Calculations on Mg on Al's site in luzonite Ga3AlAs4 (P-43m) (an ordered alloy) with HSE06 + a hydrogenic model with r2SCAN's band mass (remark: not checked against measurements) yield a (0/−) charge transition level above the VBM of 0.04 eV and a (0/−) charge transition level below the CBM of 1.63 eV. With r²SCAN, we obtain for a complex of hafnium-site lanthanum and an oxygen-site vacancy in HZO (No. 7) (ordered alloy, lowest-energy configuration for each charge state) (remark: not checked against measurements) a (+/0) charge transition level above the VBM of 3.12 eV, a pressure dependence of the (+1/0) level above EV, d(ET − EV)/dP of 2 meV/GPa and a pressure coefficient of the depth of the (+1/0) charge transition level below the conduction band edge of 11 meV/GPa. With DD-PBE0 on r2SCAN geometries, we obtain for an extra Pt atom in amorphous InGaZnO4 (mean over cells' lowest sites) (remark: not checked against measurements; a learned potential made the glass) a (4+/2+) charge transition level above the VBM of 1.30 eV. Calculations on the argon interstitial in c-boron nitride with HSE (remark: the carriers may be the host's own; a lower state may be missing; the host's gap may be too narrow; not converged with the cell's size; this method missed its lab check) yield a (2+/+) charge transition level above the VBM of 2.56 eV, a (2+/+) charge transition level below the CBM of 3.23 eV, a (+/0) charge transition level above the VBM of 3.07 eV, a (+/0) charge transition level below the CBM of 2.72 eV, a (0/2−) charge transition level above the VBM of 4.86 eV and a (0/2−) charge transition level below the CBM of 0.93 eV. With HSE, we obtain for a complex of gallium-site calcium and a gallium-site vacancy in β-gallium(III) oxide (at Ga sites with 4 O neighbors (average 1.84 Å) and 4 O neighbors (average 1.84 Å), spin moment 4 μB in the +2 charge state and 3 μB in the +1 charge state, with the +1 charge state in a metastable structure) (remark: it has rearranged away from the named sites; one charge is never the lowest (negative U); the same atoms are lower as another defect; the spin is unsure) a (2+/+) charge transition level above the VBM of 0.75 eV and a (2+/+) charge transition level below the CBM of 3.46 eV. With DD-RSH-CAM, we obtain for oxygen-site boron in MgZnO₂ (No. 26) (ordered alloy, 2a site coordinated by 2 Mg and 2 Zn at an average distance of 1.98 Å) (remark: an unsure finite-size correction; the host's gap may be too wide) a (5+/3+) charge transition level above the VBM of 2.93 eV and a (5+/3+) charge transition level below the CBM of 2.81 eV. Calculations on gallium-site silver in CuAu-I ordered InGaAs₂ (ordered alloy, lowest-energy configuration for each charge state) with DD-r2SCAN (remark: not checked against measurements) yield a (−/2−) charge transition level above the VBM of 0.52 eV, a pressure dependence of the (-1/-2) level above EV, d(ET − EV)/dP of 13 meV/GPa and a pressure coefficient of the depth of the (-1/-2) charge transition level below the conduction band edge of 86 meV/GPa. Calculations on Ga on Al's site next to a vacancy of O in α-Al2O3 (R-3c) (net spin 0 μB at charge +2 and 1 μB at charge +1, in a metastable form at charge +2) with HSE (remark: one charge is never the lowest (negative U)) yield a (2+/+) charge transition level above the VBM of 3.19 eV and a (2+/+) charge transition level below the CBM of 4.92 eV. With r²SCAN, we obtain for a complex of nitrogen-site oxygen and a nitrogen-site vacancy in wurtzite gallium nitride (No. 186) (μ_tot(q = +1) = 1 μB, μ_tot(q = 0) = 0 μB) (remark: this method missed its lab check) a (+/0) charge transition level above the VBM of 1.97 eV and a (+/0) charge transition level below the CBM of 0.39 eV. Calculations on a complex of copper-site zinc and the hydrogen interstitial in cuprite copper(I) oxide (ground-state configuration in each charge state) with r²SCAN (remark: one charge would lose its carrier to a band; not checked against measurements) yield a (0/−) charge transition level above the VBM of 0.83 eV, a pressure dependence of the (0/-1) level above EV, d(ET − EV)/dP of -67 meV/GPa and a pressure coefficient of the depth of the (0/-1) charge transition level below the conduction band edge of 85 meV/GPa. Calculations on Re on Al's site in ScAl7N8 (Cm) (an ordered alloy, on the 2a site with 4 N neighbours at a mean 1.91 Å) with HSE (remark: spin-orbit coupling matters here, and is left out; less sure for a partly filled d or f shell; the host's gap may be too narrow) yield a (3+/2+) charge transition level above the VBM of 0.94 eV, a (3+/2+) charge transition level below the CBM of 4.40 eV, a (2+/+) charge transition level above the VBM of 2.29 eV, a (2+/+) charge transition level below the CBM of 3.05 eV, a (+/0) charge transition level above the VBM of 3.36 eV and a (+/0) charge transition level below the CBM of 1.98 eV. Calculations on interstitial F in Al4Sb3As (P-43m) (an ordered alloy) with HSE (remark: a lower state may be missing; spin-orbit coupling matters here, and is left out; this method missed its lab check) yield a (+/−) charge transition level above the VBM of 0.19 eV and a (+/−) charge transition level below the CBM of 1.24 eV. Calculations on Au on Pb's site in rock-salt PbSe (Fm-3m) with DD-RSH-CAM + a hydrogenic model with r2SCAN's band mass (remark: spin-orbit coupling matters here, and is left out; less sure for a partly filled d or f shell; this method missed its lab check) yield a (0/−) charge transition level above the VBM of 0.00 eV and a (0/−) charge transition level below the CBM of 0.54 eV. Calculations on a complex of indium-site magnesium and indium-site zinc in bixbyite indium(III) oxide (ground-state configuration in each charge state) with HSE (remark: the pair may not be bound; its two charges lie on unlike sites or axes; not checked against measurements) yield a (0/2−) charge transition level above the VBM of 1.72 eV, a pressure dependence of the (0/-2) level above EV, d(ET − EV)/dP of 4 meV/GPa and a pressure coefficient of the depth of the (0/-2) charge transition level below the conduction band edge of 33 meV/GPa. Calculations on a complex of hafnium-site niobium and hafnium-site silicon in monoclinic hafnia (μ_tot(q = -2) = 1 μB, μ_tot(q = -3) = 2 μB) with HISS (remark: may be a broken-symmetry spin state; the pair isn't bound at some charges; this method missed its lab check) yield a (2−/3−) charge transition level above the VBM of 6.06 eV and a (2−/3−) charge transition level below the CBM of 0.51 eV. Calculations on Cr substitutional at the W site of freestanding single-layer 2H-WTe₂ with dielectric-dependent range-separated hybrid r2SCAN (remark: the defect holds the carrier little better than the perfect sheet does; such values missed their lab check) yield a (−/2−) charge transition level above the VBM of 2.05 eV, a (−/2−) charge transition level below the CBM of -0.15 eV and a charge-state transition energy E(-1/-2) on the absolute vacuum scale of -3.15 eV.